Simulation summary

Compound  Space group  Case  Method  Remark  Result
In5GaS8  I-4  -  HSE06  -  cell volume per atom 23 Å^3/atom
In3Al2As5  Imm2  -  PBEsol  without LO-TO splitting  highest-frequency Γ mode without LO–TO splitting 342 cm^-1
cubic HfRuCoAl  F-43m  -  PET-OMat-S (machine-learned potential)  -  E$_f$ -0.7 eV atom⁻¹
orthorhombic HfPd$_5$  Cmmm  -  PET-OMat-S (machine-learned potential)  without LO-TO splitting  highest-frequency Γ mode without LO–TO splitting 193 cm^-1
tetragonal MgScNO  P4/mmm  at a pressure of 6 GPa  r2SCANh  -  theoretical E$_{gap}$ 1.9 eV
rhombohedral In$_2$Al$_3$P$_3$As$_2$  R3m  -  r2SCAN+SOC  doubtful: it includes the strain energy of another functional's geometry  E$_f$ -0.5 eV atom⁻¹
Cs2KCoH6  Fm-3m  -  HSE06  -  conduction-band effective mass 1.06 mₑ
monoclinic ordered InSe$_{0.75}$S$_{0.25}$  Pm  -  rVV10  -  B$_0$ 28 GPa